PBE0-D3(BJ) gives gaseous Ru(dmp)2 (dmp: 3-dimethylaminopropyl) a coordination bond length Ru-C, central atom to ligand of 1.993 Å, a coordination bond length Ru-N, central atom to ligand of 2.173 Å, an intrinsic atomic orbital (IAO) charge of the central Ru atom of 0.25 e and a q_Bader(Ru), central atom of 0.51 e. ωB97X-D3(BJ) gives the gas-phase reaction Ru(EtCp)(dmpd) + Si(NH2)4 → Ru(NHSi(NH2)3)(dmpd) + EtCpH (second reactant: a molecular model of an amino group; surface modeled: silicon nitride; EtCpH: 1-ethylcyclopentadiene, dmpd: 2,4-dimethylpentadienyl) a length of the reacting Ru–C bond in the first reactant of 2.18 Å, a MBO(Ru–C) for the reacting bond in the first reactant of 2.23, a net charge on the Ru atom in reactant 1 by Hirshfeld partitioning of 0.34 e, a second reactant's reacting H–N bond length of 1.01 Å and a H-N Mayer BO (reacting bond, reactant 2) of 0.95.